Computed values

Crystal & System & Method & Remark & Result \\
\hline
Si(111), with one H on each top Si atom & reaction Si-H* + BCl3 → Si-BCl2* + HCl (ligand exchange on a hydrogen-ended surface), 1.15 nm² cell & transition-state theory on HSE06-D3(BJ)//r2SCAN+rVV10 & not checked against measurements & log10 surface reaction rate constant (s⁻¹, from the adsorbed state, 300 °C) -1.1; log10 surface reaction rate constant (s⁻¹, from the adsorbed state, 400 °C) 0.9 \\
OH-terminated α-cristobalite SiO2(101), 4.9 single SiOH/nm² & reaction O-SiMe2(NMe2)* + H2O2 → O-SiMe(NMe2)(OMe)* + H2O (oxidant's insertion; following O-H* + SiMe2(NMe2)2 → O-SiMe2(NMe2)* + HNMe2; the grafted Si is bonded to one O of the surface), 1.63 nm² slab cell & transition-state theory on ωB97M-V//r2SCAN+rVV10 & not checked against measurements; a structure isn't fully relaxed & log10 k_ads→TS (k in s⁻¹) at 300 °C -9.9; log10 k_ads→TS (k in s⁻¹) at 400 °C -6.5 \\